Calculated properties

Compound	System	Method	Remark	Conversion-step reaction energy (negative = exothermic) [eV]
adsorbate-free amorphous Al2O3	reaction Al* + BF3(g) → [1 B in Al's place]* + AlF3(g) at a top Al atom (originally bonded to 3 O), A = 1.11 nm² per surface cell	rev-vdW-DF2//r²SCAN+rVV10	not checked against measurements; one patch of a glass that a learned potential made	-0.35